Calculated properties

[r2SCAN+rVV10] α-cristobalite SiO2(101) with 4.9 single silanols per nm², band of the Si-O stretch of OH bonded to Hf and Si (mixed with the torsion of OH bonded to Si; 2 modes per cell) at the reacting site before the step Hf-O-H* + ZrCl4 → Hf-O-ZrCl3* + HCl (earlier: HfCl4 binds at O-H and loses Cl as HCl, then H2O replaces the grafted group's Cl with OH, releasing HCl (three times)), 1.6 nm² cell (remark: such values missed their lab check in r2SCAN+rVV10): intensity-weighted centroid of the harmonic frequencies = 843 cm^-1, harmonic frequency with H replaced by D = 779 cm^-1